DFT results

1. rhombohedral MnS<sub>2</sub> (R-3m): rVV10 density of states within about 0.2 eV of the Fermi level 0.287 states/eV per atom, mean Fermi velocity 1.989 10⁵ m/s, spin polarisation near the Fermi level -19.94 %, largest spin moment on one atom 2.859 μB, magnetocrystalline anisotropy (positive for an easy axis) -0.004 meV/atom, magnetocrystalline anisotropy per volume (positive for an easy axis) -0.030 MJ/m³ [expt.: MnS2 (pyrite, Pa-3): ordered moment 5 μB (for Mn)]
2. rhombohedral Ru<sub>2</sub>Rh<sub>2</sub>Co<sub>3</sub> (R3m), (11-20) surface plane, 6.5-Å-thick slab: r2SCAN (remark: doubtful) density of states within about 0.2 eV of the Fermi level 0.995 states/eV per atom, spin polarisation near the Fermi level -33.54 %, largest spin moment on one atom 2.200 μB